HSE06 predicts that ordered In₀.₂Al₀.₈As₀.₈Sb₀.₂ in I-4m2 (at a pressure of 8 GPa) has a strong-absorption onset (α = 10 μm⁻¹) of 3.282 eV, an optical reflectance for 589 nm light of 27.65 %, a refractive index at a wavelength of 589 nm of 3.217, an extinction coefficient at 589 nm of 0.032 and a refractive index at a wavelength of 193 nm of 1.719.